Computed values

V2CuSi (space group P4/mmm) was studied in LDA, where its average DOS within approximately ±0.2 eV of the Fermi level equals 0.540 states/eV per atom. Within r²SCAN, Bi4Te4SeS (space group P2/m) is found to have a conduction-band effective mass of 0.11 mₑ. Within r²SCAN, Cd3Hg2Se2Te3 (space group R3m) is found to have a lowest Γ-point phonon frequency excluding acoustic modes (imaginary reported as negative) of 15.85 cm⁻¹, an isotropic average of the lattice thermal conductivity tensor at room temperature of 0.990 W/m-K, a κ_lat ⊥ c at room temperature of 1.158 W/m-K and an isotropic average of the lattice thermal conductivity tensor at room temperature in the absence of isotopic disorder of 0.994 W/m-K. intermetallic CaTi2Au3 (space group P4/mmm) was studied in LDA (remark: doubtful: it includes the strain energy of another functional's geometry), where its ΔHf equals -0.49 eV/atom. Co2Si (space group P-62m) (on the lattice of Pd2Si) was studied in BEEF-vdW, where its average DOS within approximately ±0.2 eV of the Fermi level equals 1.199 states/eV per atom, its near-EF spin polarization equals -78.11 % and its largest atomic spin magnetic moment equals 1.443 Bohr magnetons. Within rSCAN, Pd5Sn (space group R32) is found to have a V/N of 15.7 Å^3/atom. SrNiF6 (space group R-3m) (-3% biaxial strain in the (11-20) plane) was studied in MACE-MPA-0+D3(BJ) (machine-learned potential), where its energy relative to the unstrained structure equals 7.797 meV/atom and its avg. in-plane stress (+ = tension) equals -3.456 GPa. Within MACE-MPA-0 (machine-learned potential), CdPd2Cu (space group Fm-3m) is found to have a ΔHf of -0.25 eV/atom. Within HSE06, K5AuO2Se (space group P4/mmm) (cell parameters taken from K5AuO2Te) is found to have a ⟨dNN⟩ of 2.565 Å and an average nearest-neighbor distance at the 12-coordinate Se site of 3.644 Å. Within PET-MAD-S 1.6 (machine-learned potential), HfSnSe2Te2 (space group C2/m) (remark: doubtful: it relaxed to a cell whose proportions differ from the given one's by over 8%; without LO-TO splitting) is found to have a highest-frequency Γ mode without LO–TO splitting of 203 cm⁻¹. BaCu3In (space group I4mm) was studied in HSE06, where its V/N equals 22.3 Å^3/atom. Within mBEEF, Cs2PdF3Cl (space group Amm2) (remark: doubtful) is found to have a conduction-band effective mass of 2.46 mₑ.